Calculated properties

Task: estimate the LDA result for Zr6WPt (space group I4/mmm).
Answer: electronic DOS in a window of about ±0.2 eV centered on the Fermi energy 1.163 states/eV per atom

Task: estimate the vdW-DF-cx result for HgAgCuSiTe4 (space group I-4).
Answer: mixing enthalpy with respect to I-42m Cu2HgSiTe4 and I-42m Ag2HgSiTe4 -0.965 meV per atom